Calculated properties

Crystal  Case  Theory  Remark  O 1s core-level shift from the substrate line (final-state part only) [eV]
hydroxylated wurtzite ZnO(0001), with 5.6 bridging OH per nm²  O atom (in C4H13N2OSn; bonded to H and Sn, and to Zn of the surface; donating an H bond to O) of the adsorbed product of the step O-Sn(NMe2)3* + H2O → O-Sn(NMe2)2(OH)* + HNMe2 (earlier: Sn(NMe2)4 binds at O-H and loses NMe2 as HNMe2), coverage 0.92 per nm²  r²SCAN ΔSCF on r²SCAN+rVV10 geometries  its lab check passed, but had no case like this; the slab has an unscreened polarization field; the product may have lower forms  0.91